Computed values

Task: estimate the GGA-PBEsol result for Sn2HgZnS4 [Cm, #8].
Answer: conduction-band effective mass 0.17 m₀